Calculated properties

[r2SCAN] Mg3WN4 [Pmn21]: electron DOS mass = 9.09 m0, density of states effective mass of holes mdh = 4.34 m0, minimum energy separation to the next conduction band for states near the CBM = 0.00 eV, lightest principal electron mass = 2.73 m0, electron effective mass in the heaviest direction = 6.42 m0, splitting between the spin-up and spin-down conduction band minima = 0.00 eV
[r2SCAN+rVV10] InAlO3 [P63/mmc, No. 194]: electron DOS mass = 0.29 m0, density of states effective mass of holes mdh = 6.22 m0, minimum energy separation to the next conduction band for states near the CBM = 1.47 eV, lightest principal electron mass = 0.29 m0, electron effective mass in the heaviest direction = 0.31 m0, splitting between the spin-up and spin-down conduction band minima = 0.00 eV
[r2SCAN+rVV10] triclinic BiTaO4: electron DOS mass = 3.37 m0, density of states effective mass of holes mdh = 2.25 m0, minimum energy separation to the next conduction band for states near the CBM = 0.02 eV, lightest principal electron mass = 0.58 m0, electron effective mass in the heaviest direction = 5.35 m0, splitting between the spin-up and spin-down conduction band minima = 0.00 eV
[r2SCAN] ZnBeSi2N4 [Pc, No. 7]: electron DOS mass = 0.40 m0, density of states effective mass of holes mdh = 3.92 m0, minimum energy separation to the next conduction band for states near the CBM = 0.99 eV, lightest principal electron mass = 0.39 m0, electron effective mass in the heaviest direction = 0.44 m0, splitting between the spin-up and spin-down conduction band minima = 0.00 eV
[r2SCAN] ScSb15O24 [Pm, No. 6]: electron DOS mass = 3.76 m0, density of states effective mass of holes mdh = 7.07 m0, minimum energy separation to the next conduction band for states near the CBM = 0.28 eV, lightest principal electron mass = 0.66 m0, electron effective mass in the heaviest direction = 28.79 m0, splitting between the spin-up and spin-down conduction band minima = 0.00 eV
[r2SCAN] Ag2GaAlO4 [P-3m1, No. 164]: electron DOS mass = 0.46 m0, density of states effective mass of holes mdh = 12.41 m0, minimum energy separation to the next conduction band for states near the CBM = 1.72 eV, lightest principal electron mass = 0.27 m0, electron effective mass in the heaviest direction = 0.63 m0, splitting between the spin-up and spin-down conduction band minima = 0.00 eV
[r2SCAN] Cs2AgBiCl6 double perovskite: electron DOS mass = 1.00 m0, density of states effective mass of holes mdh = 1.19 m0, averaged hole mass from the r2SCAN meta-GGA = 0.46 m0, minimum energy separation to the next conduction band for states near the CBM = 1.70 eV, lightest principal electron mass = 0.40 m0, electron effective mass in the heaviest direction = 0.40 m0
[a calculation of effective masses (r2SCAN on HSE06's structure, without spin-orbit coupling)] RaCu2GeS4 [P3121, No. 152]: electron DOS mass = 0.21 m0, density of states effective mass of holes mdh = 1.70 m0, mean hole effective mass mh* = 1.42 m0, minimum energy separation to the next conduction band for states near the CBM = 0.72 eV, lightest principal electron mass = 0.22 m0, electron effective mass in the heaviest direction = 0.22 m0